DFT results

compound	space group	functional	result
Ag<sub>3</sub>ScCa<sub>2</sub>	P4/mmm, No. 123	HSE06	electronic density of states near the Fermi level (within about 0.2 eV) 0.547 states/eV per atom
RhMo	P4/mmm, No. 123	PBEsol	electronic density of states near the Fermi level (within about 0.2 eV) 0.512 states/eV per atom; Fermi velocity averaged over the Fermi surface 7.329 10⁵ m/s